DFT results

formula; symmetry; system; method; remark; result
karelianite (vanadium(III) oxide); -; chlorine incorporated on the oxygen sublattice (Cl_O), 1 out of 24; hybrid DFT (HSE06); -; "net spin magnetization integrated over the cell 33 μB; largest atomic spin magnetic moment 1.730 μB"
K2NaCrH6 (potassium sodium chromium hydride); Fm-3m, #225; (110) surface, 8.5 Å thin film; DFT-PBEsol; -; surface energy σ 0.48 J/m²
RuWNiCuAl4; Fmm2; -; vdW-DF; -; N(E) within ~0.4 eV of E_F 0.353 states/eV per atom
V13Cr3 intermetallic; Amm2, #38; neutral hydrogen in an interstitial position (H_i), cell size N_atoms = 32; TM; -; N(E) within ~0.4 eV of E_F 1.314 states/eV per atom
Y2LuScO6 (yttrium lutetium scandium oxide); P21/c, #14; -; DFT-PBEsol; doubtful; hole effective mass m_h* harmonically averaged over directions 1.182 mₑ
FeGa intermetallic; R-3m, #166; -; N12; doubtful: it includes the strain energy of another functional's geometry; formation energy per atom -0.28 eV/atom
Bi2VSbO8; I-4, #82; -; DFT-PBEsol; -; formation energy per atom -1.66 eV/atom
SiSbSe3; R-3, #148; 2D sheet, 1 ML; rVV10; -; cleaving energy 0.35 J/m²
PtCoCu2Al4 intermetallic; I4/mmm, #139; -; hybrid DFT (HSE06); -; N(E) within ~0.4 eV of E_F 0.288 states/eV per atom
SnGe4S2Te3; R3m, #160; (11-20) surface, 6.1 Å thin film; hybrid DFT (HSE06); -; conduction band minimum below the vacuum level 4.10 eV
Heusler HfPd2Al; Fm-3m, #225; (110) surface, 9.0 Å thin film; DFT-PBEsol; -; surface energy σ 1.67 J/m²
Hf2RuSi2 (hafnium ruthenium silicide); P4/mbm, #127; (100) surface, 18.8 Å thin film; DFT-PBEsol; -; work function Φ 4.17 eV